Calculated properties

[HSE06 on r2SCAN geometries] amorphous Si3N4 with one added Ti atom, defect charge +1, EF at mid-gap, mean over cells (lowest-energy site in each) (remark: not checked against measurements; a learned potential made the glass; the guest binds to a flaw of the glass in some cells): solution energy (against a free Ti atom) = -4.81 eV
[optB86b-vdW on r2SCAN geometries] niobium disilicide (NbSi2) (P6_222), Cu_Nb, chemical-potential range limited by precipitation of the pure elements or by vacancies forming spontaneously, without other compounds as competing phases (remark: not checked against measurements): solution energy (Nb-rich, Cu from bulk Cu) = 3.25 eV, solution energy (Si-rich, Cu from bulk Cu) = 1.66 eV
[r2SCAN] nickel monoaluminide (NiAl) (Pm-3m), K_Ni, chemical-potential range limited by precipitation of the pure elements or by vacancies forming spontaneously, without other compounds as competing phases (remark: not checked against measurements; may not be converged with the cell's size): solution energy (Ni-rich, K from bulk K) = 7.05 eV, solution energy (Al-rich, K from bulk K) = 6.00 eV
[r2SCAN+rVV10 on rescaled r2SCAN geometries] W2C (P-31m), interstitial Cl, most stable site, Cl next to 8 C and 6 W, Cl taken from HCl with release of H2 (remark: not checked against measurements): solution energy (without zero-point energy) = 6.05 eV, solution energy (with zero-point energy from r2SCAN) = 6.05 eV
[PBEsol on r2SCAN geometries] dimolybdenum carbide (Mo2C) (Pbcn), Bi_C (remark: not checked against measurements): solution energy (against bulk Bi and diamond) = 8.95 eV
[r2SCAN+rVV10 on r2SCAN geometries] amorphous Zr2Al2O7 with one added W atom, q = 0, average of the lowest-energy sites of the cells (remark: not checked against measurements; a learned potential made the glass; an electronic state is unsure): solution energy (against bulk W) = 4.25 eV, solution energy (against a free W atom) = -4.10 eV
[PBEsol on r2SCAN geometries] amorphous Ru50Ta50 with one added P atom, atom relaxed after insertion at the largest voids, unweighted mean over sites (remark: not checked against measurements; a learned potential made the glass): solution energy (against bulk P) = -1.85 eV, solution energy at the easiest hop's saddle (against bulk P) = -0.73 eV
[optB86b-vdW on r2SCAN geometries] Nb2N (P-31m), Ga on N's site, the lowest of the inequivalent sites, rich limits set by the pure elements or spontaneous vacancies, ignoring other compounds (remark: not checked against measurements): solution energy (Nb-rich, Ga from bulk Ga) = 2.93 eV, solution energy (N-rich, Ga from bulk Ga) = 6.08 eV